Simulation summary

1. theta-Al2O3, Al-site Hf next to Al-site Mg, charge -1, spin 1/2, on the Al site with 6 O at a mean 1.93 Å and the Al site with 6 O at a mean 1.93 Å, about C1 symmetry, nucleus: Al with 6 O at 1.80 to 1.98 Å, 3.06 Å from the atom with the most spin: r2SCAN on HSE06 geometries (remark: the isotropic part lacks core polarization) isotropic ²⁷Al hyperfine coupling a 67.8 MHz, axial ²⁷Al hyperfine coupling b (A∥ = a + 2b) 1.70 MHz
2. AlN, Al-site Sc next to Al-site Y, charge -1, spin 1/2, about C1 symmetry, nucleus: Al with 4 N at 1.87 to 1.90 Å, 5.31 Å from the atom with the most spin: DD-PBE0 on HSE06 geometries (remark: the isotropic part lacks core polarization) isotropic ²⁷Al hyperfine coupling a 24.3 MHz, axial ²⁷Al hyperfine coupling b (A∥ = a + 2b) 1.09 MHz